Simulation summary

Q: What does PBE give for the (110) surface of rock-salt NbC (Fm-3m) (6.3 Å film) (remark: doubtful: it includes the strain energy of another functional's geometry)?
A: The E_surf is 3.01 J m⁻².
In experiments on NbC (Fm-3m), the mean surface energy is 2.35 J/m².